a parallel bilayer of InSe in AbbA AbbA stacking (at 0.5 GPa vertical pressure, sites listed from the bottom up, capitals for anions) was studied in rev-vdW-DF2 (remark: not checked against measurements; sensitive to the choice of valence shells), where its energy (enthalpy) relative to AbbA BccB stacking equals 122.78 meV per unit cell and its interlayer spacing d (between the facing atomic planes) equals 3.657 Å.